Computed values

- B2PN (Cm): GGA-PBEsol mean N–neighbor distance (4 nearest neighbors) 1.633 Å, mean P–neighbor distance (4 nearest neighbors) 1.932 Å
- Ga5AlPN5 (Cm): GGA-PBEsol mean N–neighbor distance (4 nearest neighbors) 1.974 Å, mean P–neighbor distance (4 nearest neighbors) 2.214 Å
- Ga2Al2PN3 (Fmm2): GGA-PBE mean N–neighbor distance (4 nearest neighbors) 1.986 Å
- Ga3P2N (Cc): GGA-PBE mean N–neighbor distance (4 nearest neighbors) 2.027 Å